{"formula": "tetragonal Ag4SSe", "sg": "P4mm", "case": "Hg_Ag defect, sublattice concentration 1/16", "xc": "OFR2", "total magnetization of the cell [μB]": 0.926, "maximum atom-resolved spin moment [μB]": 0.162}
{"formula": "rhombohedral W3Te4", "sg": "R-3", "case": "(10-11) surface plane, 14.1 Å thick film", "xc": "SOGGA", "work function Φ [eV]": 4.8}
{"formula": "Pd2Pt6In", "sg": "Imm2", "xc": "SevenNet-0 (machine-learned potential)", "K0 [GPa]": 210}
{"formula": "tetragonal BaMgBiH", "sg": "P4/nmm", "xc": "HSEsol", "calculated lowest direct bandgap [eV]": 1.526}
{"formula": "La2NiRuO6", "sg": "P21/c", "case": "(010) surface, 8.5 Å film", "xc": "r2SCAN+rVV10", "maximum atom-resolved spin moment [μB]": 1.624}
{"formula": "ScPt5Pd2", "sg": "I4/mmm", "case": "neutral Sc vacancy, 32-atom cell, from the pure elements", "xc": "PBEsol", "remark": "doubtful: it relaxed to a cell whose proportions differ from the given one's by over 8%", "energy of formation [eV]": 5.2}
{"formula": "orthorhombic VAlFe2", "sg": "F222", "xc": "r2SCAN", "remark": "doubtful", "total magnetic moment per atom [μ_B/atom]": 0.5}
{"formula": "orthorhombic Lu6PS4", "sg": "Cmcm", "xc": "r2SCAN", "formation enthalpy [eV atom⁻¹]": -1.8}